Crystal  Symmetry  System  Functional  Remark  Result
Be2YN2Cl  P-6m2  -  SevenNet-l3i5+D3(BJ) (machine-learned potential)  -  cell volume per atom 11.6 A^3/atom
MoCoAl10  R-3  +2.4% biaxial strain in the (0001) plane, other dimensions held  PBEsol  -  average distance from each atom to its closest neighbor 2.679 angstrom; d_min(Mo–first shell) 2.728 angstrom; longest center-to-vertex distance in the Mo coordination polyhedron 2.886 angstrom
Sc2Ni2Sn  P4/mbm  -0.75% uniaxial strain along [001]  LDA  -  electronic density of states near the Fermi level (within about 0.2 eV) 0.677 states/eV per atom
FeMn2Pt  Pmmm  on the lattice of FePd2Pt  PBEsol  doubtful  electronic density of states near the Fermi level (within about 0.2 eV) 1.340 states/eV per atom